DFT results

[r²SCAN-D4//ωB97X-D3(BJ)] gas-phase dissociation VCl3(OEt) → VCl2(OEt) + Cl (remark: not checked against measurements): bond dissociation energy (BDE) at 0 K = 3.57 eV
[r2SCAN] low-density amorphous InGaZnO4 (4.75 g/cm³), In atom (bonded to 5 O; to 6 O without the defect; 2.57 Å from the defect) at an O vacancy (charge 0; the missing O was bonded to 2 In, 1 Ga and 1 Zn; nearest metals Zn at 1.8 Å, Ga at 1.9 Å, In at 2.6 Å, In at 2.6 Å and Ga at 3.3 Å) (remark: not checked against measurements; a learned potential made the glass; with the core hole its sign may differ): ΔEB(In 1s, initial state) with respect to the pristine-film In average = 0.17 eV, ΔEB(In 1s, initial state) with respect to the same site in the defect-free cell = 0.38 eV
[PBE0-D3(BJ)/SMD//B3LYP-D4] the aqueous reaction H3PO4 + Nb(O)(OH)2(NHNb(O)(OH)2) → P(O)(OH)2(ONb(O)(OH)2) + Nb(O)(OH)2(NH2), undissociated molecules at 1 mol/L in pure water, no explicit solvent (remark: checked against only a few measurements): ΔG_rxn at 25 °C = -64.5 kJ/mol
[rev-vdW-DF2] Si2H6/NiSi(010), clean surface, Pnma setting (b shortest), adsorbed without dissociation, 0.89/nm² (remark: not checked against measurements; the thin slab distorts; the surface is metastable, as it has a lower form; at best metastable, as a reacted form is lower in r2SCAN+rVV10): electronic adsorption energy ΔE_ads, exothermic negative = -1.57 eV
[r2SCAN] oxygen vacancy (V_O) in the vicinity of the Al2O3/Al0.25Ga0.75N(0001) interface, 3.9 Å deep in a-Al2O3 on N-face Al0.25Ga0.75N (000-1), interface 2, 4 Al neighbours, Fermi level at the Al0.25Ga0.75N valence-band maximum, chemical potential from the O2 molecule (remark: one site in one model; not checked against measurements): defect formation energy in charge state +1 = 4.20 eV, defect formation energy in charge state 0 = 6.95 eV
[rev-vdW-DF2] ring-C6 adsorbed on Rh(211), ring-C6: a ring of bare carbon atoms (remark: this method missed its lab check): formation energy ΔEf with respect to gaseous CH4 and H2 = 10.15 eV
[r²SCAN-D4//PBE0-D3(BJ)] the gas-phase reaction CoCp(CO)2 + NH3 → Co(NH2)(CO)2 + CpH (remark: not checked against measurements; a ground state's spin is unsure): ΔrH(298 K) = 210.8 kJ/mol
[RPBE//r²SCAN+rVV10] reconstructed, F-bearing fluorinated wurtzite ZnO(10-10) after substitution of F for O (2.2 O sites per nm², 2 F per site), removal of one surface atom as ZnF2(g), surface unit cell of 1.34 nm² (remark: not checked against measurements; a rebuilt layer, which a real surface needn't reach; an upper bound): lowest-energy removal cost among the sites examined, any ligands taken off the surface = 1.78 eV